Computed values

When a vacancy–Ca defect pair (V(Al)–Ca(Al)) in corundum (aluminium oxide) (ground-state configuration in each charge state) is calculated with r2SCAN (remark: not checked against measurements), the lowest principal elastic dipole moment at charge -2 and E_F = E_v (positive sign: defect expands the lattice) is 18.2 eV, the elastic dipole P_mid (intermediate eigenvalue, positive for outward expansion of the crystal), charge -2, E_F = VBM is 23.5 eV and the largest elastic dipole eigenvalue at charge -2, Fermi energy at the valence-band maximum (positive if the lattice expands) is 36.5 eV. When a vacancy–B defect pair (V(Si)–B(Si)) in 3C-silicon carbide [F-43m] (ground-state configuration in each charge state) is calculated with HSE06 (remark: the spin is unsure; not checked against measurements), the lowest principal elastic dipole moment at charge -1 and E_F = E_v (positive sign: defect expands the lattice) is -5.9 eV, the elastic dipole P_mid (intermediate eigenvalue, positive for outward expansion of the crystal), charge -1, E_F = VBM is -3.5 eV and the largest elastic dipole eigenvalue at charge -1, Fermi energy at the valence-band maximum (positive if the lattice expands) is -3.5 eV.